With RPBE, we obtain for the tetragonal Pd2Pu (001) surface [I4/mmm] (remark: relaxed again to a volume 10% larger than its try's) a ΔE_ads(CO) at the RPBE level of -1.16 eV.